Calculated properties

formula  symmetry  system  functional  remark  result  experimental value
Hf2Ti2MoIr3  I-4m2, tetragonal  (001) biaxial strain, ε = +0.5%  SCAN+rVV10  doubtful: the average over energy may be far from the value at the Fermi level itself, and can even change the other way  electronic density of states near the Fermi level (within about 0.2 eV) 0.419 states/eV per atom  -
LuAgMo2O8  P-3m1  at 20 GPa  HSE06+BSE  doubtful  electron–hole binding energy of the lowest direct excitonic state 0.882 eV; lowest bright exciton energy 3.343 eV; BSE refractive index at 589 nm 2.172  -
KLuTe4  P4/nbm, tetragonal  -  DFT (r2SCAN)  -  volume per atom 34 A^3/atom  -
W2CoPtNi2  P4mm  -  hybrid DFT (HSE06)  doubtful: it includes the strain energy of another functional's geometry  formation energy from the elements 0.1 eV/atom  -
SrCu4Sn  F-43m  -  PET-OMAD-S (machine-learned potential)  -  volume per atom 16 A^3/atom  -
MgNa2SnSe4  I-4, tetragonal  -  DSH  -  computed electronic band gap 3.5 eV  -
BeCuGaSe3  Cc, monoclinic  -  TPSS  -  electron effective mass 0.14 m_0  -
BaBiO3  Pm-3m  -  HSE12s  -  electronic density of states near the Fermi level (within about 0.2 eV) 0.119 states/eV per atom  -
Al3B4P5As2  Imm2, orthorhombic  (010) biaxial strain, ε = +1.5%  DFT (r2SCAN)  -  volume per atom 16 A^3/atom  -
RbY2TlSe4  P-6m2, hexagonal  -  hybrid DFT (HSE06)  -  computed electronic band gap 2.5 eV  -
Na2MnF6  P-31m, trigonal  alternating spin-up and spin-down (10-10) planes  hybrid DFT (HSE06)  -  volume per atom 13 A^3/atom  -
A15 Ti3Ir  Pm-3n  +2.25% uniaxial strain along [110], other dimensions held  hybrid DFT (HSE06)  doubtful: the cells may differ in a second way, such as a distortion that only some of them made, so their differences needn't come from the stated change  electronic density of states near the Fermi level (within about 0.2 eV) 0.806 states/eV per atom  -
Cs2UO4  I4/mmm, tetragonal  (001) biaxial strain, ε = +1.5%  PBE0+SOC  doubtful: the k-points may have missed a band edge, or a crossing of bands  computed electronic band gap 3.9 eV  -
AsNS2Cl6  Immm  -  r²SCAN+D3(BJ)  -  formation energy from the elements -0.4 eV/atom  -
CsOsF6  R-3m, rhombohedral  -  DD-RSH-CAM  -  computed electronic band gap 8.2 eV  -
AuCu3  I4/mmm, tetragonal  uniaxial strain ε = +3% along [001]  PET-OMat-S (machine-learned potential)  -  strain energy E_s 2.587 meV per atom; σ (uniaxial, tension positive) 2.185 GPa  -
Y4HfZr3O14  R-3m, rhombohedral  +3% (0001) biaxial strain, out-of-plane dimension fixed  PBE0@PBE  -  computed smallest valence-to-conduction band gap at the same k-point 5.567 eV  -
fluorite CaF2  -  (110) biaxial strain, ε = -3%  hybrid DFT (HSE06)  -  mass per unit volume 3.286 g cm⁻³; average nearest-neighbor distance 2.308 angstrom; shortest bond length from Ca to its first coordination sphere 2.308 angstrom; longest Ca bond length in the first coordination shell 2.375 angstrom; strain perpendicular to the (110) plane 2.618 %  unstrained CaF2 (CaF2 type, Fm-3m): density = 3.18 g/cm³
Fe7Pt  Cmmm, orthorhombic  (010) biaxial strain, ε = +1%  DFT (PBEsol)  -  electronic density of states near the Fermi level (within about 0.2 eV) 0.972 states/eV per atom; electron spin polarization in an energy window around E_F 12.41 %; max. atomic spin moment m_s 2.603 μ_B; mean in-plane stress (negative in compression) 3.790 GPa  -
Mg2Hg4SSe5  P3m1, trigonal  -  TPSSh  -  computed electronic band gap 0.3 eV  -
HfMo6P4  P-6m2, hexagonal  -  hybrid DFT (HSE06)  -  volume per atom 15 A^3/atom  -
W3ZrS7Te  P3m1, trigonal  -  EV93  -  electronic density of states near the Fermi level (within about 0.4 eV) 0.164 states/eV per atom  -
CsGdSe2  P6_3/mmc, hexagonal  cell parameters taken from CsGdS2  DFT (r2SCAN)  -  max. atomic spin moment m_s 6.772 μ_B  -
PbBiAsO5  P-1, triclinic  -  LMBJ  -  computed electronic band gap 4.6 eV  -